First-principles data

formula & symmetry & case & method & remark & result \\
\hline
bare Si(100) in the p(2×2) buckled-dimer reconstruction & - & surface Si atom (bonded to 3 Si, and to O of the adsorbate; 0.4 Å below the adsorbate-free surface's top heavy atom) beside reacted AlMe2(OiPr) (split into C4H10AlO (on Si) and CH3 (on Si)), adsorbed at an areal density of 0.85/nm² & r²SCAN on r²SCAN+rVV10 geometries & other products may be lower & Bader effective charge of silicon in the ground state 0.34 e; q$_{Bader}$(Si) with the core hole (hole charge included) -0.44 e \\
iridium & Fm$\bar{3}$m & arsenic on an iridium site at a coherent twin boundary (CTB) on (111) & r2SCAN & this method missed its lab check & change in fault energy per 1% of sites, estimated for a dilute random solid solution -7.7 mJ/m² \\
reaction MoBr4* + Si* → MoBr3* + SiBr* on Mo/Si-terminated tetragonal MoSi2(110) & - & - & rev-vdW-DF2 & this method puts whole depositions too far uphill & energy of reaction with all species adsorbed separately 0.80 eV \\
α-cristobalite SiO2(101) with 4.9 single silanols per nm² & - & reaction O-SiHCl2* + H2O + H2O → O-SiHCl(OH)* + HCl + H2O (co-reactant's ligand exchange; following O-H* + SiHCl3 → O-SiHCl2* + HCl; the grafted Si is bonded to one O of the surface), 1.63 nm² cell & r²SCAN+rVV10 & - & net charge of the reacting Si atom from Bader analysis of the transition state 3.11 e; net charge of the reacting Cl atom from Bader analysis of the transition state -0.74 e \\
the gas-phase dissociative electron attachment e⁻ + InH2I → InHI + H⁻ & - & - & B2GP-PLYP-D3(BJ)//ωB97X-D3(BJ) & not checked against measurements & thermochemical reaction threshold ΔE(0 K) 2.25 eV \\
MoHCp(CO) adsorbed on Mo(110) & - & - & optB88-vdW//rev-vdW-DF2 & the same calculation in rev-vdW-DF2 missed its lab check & E$_f$ (vs. Mo(s), CH$_4$(g), H$_2$O(g), H$_2$(g)) 4.01 eV \\
amorphous InGaZnO4 of low density (5.53 g/cm³) & - & O atom (bonded to 1 In, 1 Ga and 2 Zn; 2.67 Å from the defect) at interstitial H (charge +1; as a hydroxyl; nearest metals Zn at 2.4 Å, In at 2.6 Å, In at 2.7 Å, Ga at 2.9 Å and In at 3.4 Å) & HSE06 on r²SCAN geometries & such values missed their lab check; a learned potential made the glass; includes a lasting rearrangement of the glass & oxygen-17 quadrupolar coupling C_Q 3.81 MHz \\
gas-phase dissociative electron attachment e⁻ + AlH2(vinyl) → AlH(vinyl) + H⁻ & - & - & PBE0-D3(BJ)//ωB97X-D3(BJ) & not checked against measurements & thermochemical reaction threshold ΔE(0 K) 2.83 eV \\
XeF$_2$ adsorbed on the amorphous Al$_2$O$_3$ surface carrying 7.2 OH per square nanometre & - & non-dissociative adsorption, θ = 0.90 nm⁻² & r²SCAN+rVV10 & one small patch, and a learned potential made the glass; the surface is metastable, as it has a lower form; at best metastable, as a reacted form is lower in r2SCAN+rVV10 & substrate deformation energy E$_{def}$,sub 0.43 eV; energy cost of distorting the adsorbate from its free geometry to its adsorbed geometry 0.16 eV; adsorbate-slab interaction energy, excluding deformation energies -1.51 eV; non-local van der Waals contribution to the adsorption energy -0.26 eV; zero-point vibrational energy difference upon adsorption 0.03 eV; highest adsorbate harmonic frequency 560 cm-1 \\
Cu(111) (clean surface) & - & reaction Ru(EtCp)(NC4H4) → C11H12NRu* + H* (by C-H scission; Ru(EtCp)(NC4H4) = (ethylcyclopentadienyl)(pyrrolyl)ruthenium), surface cell area 0.88 nm² & RPBE//r²SCAN+rVV10 & not checked against measurements & reaction energy from the separated reactants to the adsorbed products, with the surface annealed 1.29 eV \\
gas-phase dissociation GaCl(NMe2)2⁻ → GaCl(NMe2) + NMe2⁻ & - & - & ωB97M-V//ωB97X-D3(BJ) & not checked against measurements & dissociation energy D_0 3.25 eV \\
Ru(0001)-p(2×2)-O (θ = 1/4, hcp sites) & - & Si atom (bonded to N and 3 C) of intact adsorbed trimethyl(pyrrolidino)silane, adsorbed at an areal density of 0.99/nm² & r²SCAN+rVV10 & - & d_Si-N 1.75 Å; minimum Si–C bond length 1.86 Å; maximum Si–C bond length 1.88 Å; z − z(top heavy atom of the adsorbate-free surface) 2.9 Å \\
wurtzite Al$_{0.83}$Sc$_{0.17}$N alloyed with Gd at 2.08% of the cation sites & - & σ = 0, single SQS configuration, Al$_{39}$Sc$_8$GdN$_{48}$ & r2SCAN & - & κ$_⊥$ (static, perpendicular to c, fixed strain) 8.86; κ$_{33}$ (static, fixed strain) 11.05 \\
Ti(C$_6$H$_6$)$_2$/Al(CH$_3$)$_3$ thermal ALD of Al$_3$Ti (Ti(C$_6$H$_6$)$_2$ dosed first) on Al-terminated Al$_3$Ti(110) & - & doses: 10 Pa for 2 s then 100 Pa for 10 s, with 5 s purges & a mean-field microkinetic model on r²SCAN+rVV10//rev-vdW-DF2 (worse than guessing on published processes) & this model missed its lab check; the model has no sink for the precursor's carbon, so any that stays limits growth; saturation is unsure, as dense layers rebuild the surface; no growth of Al3Ti, with solid C favoured; that may be false, as this functional puts deposition too far uphill & net Al deposition per ALD cycle at 200 °C 0.00 atoms/nm²; net Ti deposition per ALD cycle at 200 °C 0.00 atoms/nm² \\
gas-phase dissociative electron attachment e⁻ + InMe(nBu) → InMe + nBu⁻ & - & - & B2GP-PLYP-D3(BJ)//ωB97X-D3(BJ) & not checked against measurements & thermochemical reaction threshold ΔE(0 K) 0.98 eV \\
SiH$_2$Cl adsorbed on the Si-terminated CoSi$_2$(111) surface precovered with 16.1 Si atoms/nm² & - & supercell area of 1.12 nm² & rev-vdW-DF2 & this method missed its lab check on clean surfaces & ΔE$_{form}$ with SiH$_4$, HCl and H$_2$ gases as the energy reference -1.49 eV; E$_{ads}$ − E$_{ads}$(clean surface), positive if weaker 0.25 eV \\